Computed values

1. orthorhombic TiO2 (Pnma, #62), (010) slab: r²SCAN specific surface energy 0.55 J/m² [observed: TiO2 (rutile, P42/mnm): mean surface energy = 2.2 J/m² (calorimetry)]
2. rhombohedral Cs2BaI4 (R-3, #148), (11-20) slab: r²SCAN specific surface energy 0.10 J/m²
3. triclinic Be4Ni3Al5O16 (P1, #1), (101) slab: r²SCAN (remark: may be polar) specific surface energy 1.79 J/m²
4. tetragonal KGa2SbSe2 (P-4m2, #115), (001) slab: r²SCAN+rVV10 specific surface energy 0.39 J/m²